Calculated properties

Sc4Pt3Ge (space group No. 25) by r²SCAN+rVV10 => density of states within about 0.4 eV of the Fermi level 0.643 states/eV per atom
Ir5Rh (space group Amm2) by DFT (PBEsol) => density of states within about 0.4 eV of the Fermi level 1.231 states/eV per atom
Hf2CoAl8 (space group No. 65), tin dopant on an aluminum site (site 1 of 3), 1 in 24 by SOGGA => density of states within about 0.4 eV of the Fermi level 0.388 states/eV per atom
Sn2Si9C (space group No. 156) by TM => density of states within about 0.4 eV of the Fermi level 0.168 states/eV per atom
PtNiCu3 (space group No. 5), palladium dopant on a nickel site, 1 in 7 by DFT (PBEsol) => density of states within about 0.4 eV of the Fermi level 0.913 states/eV per atom
ZrPd2P2 (space group No. 164), neutral carbon in an interstitial position, 30-atom cell by DFT (PBEsol) => density of states within about 0.4 eV of the Fermi level 0.516 states/eV per atom
CaCoSi (space group No. 129), rhodium dopant on a cobalt site, 1 in 8 by r²SCAN+rVV10 => density of states within about 0.4 eV of the Fermi level 0.546 states/eV per atom
Mo2GaC MAX phase (space group No. 194), palladium dopant on a gallium site, 1 in 8 by r2SCAN meta-GGA => density of states within about 0.4 eV of the Fermi level 0.561 states/eV per atom
Ga2AlN2P (space group P3m1), Sn substituting for Ga (next to 4 N), 1 in 8 by TASK => density of states within about 0.4 eV of the Fermi level 0.097 states/eV per atom
YCuIn5 (space group No. 123), neutral antisite copper on the indium sublattice (12-fold site), 28-atom cell by DFT-LDA => density of states within about 0.4 eV of the Fermi level 0.425 states/eV per atom
Ca2InGaN2 (space group P4mm), Yb substituting for Ca (site 1 of 2), 1 in 8 by GAM => density of states within about 0.4 eV of the Fermi level 0.130 states/eV per atom
LaYPd5Ga2 (space group No. 123) by HSE12 => density of states within about 0.4 eV of the Fermi level 0.370 states/eV per atom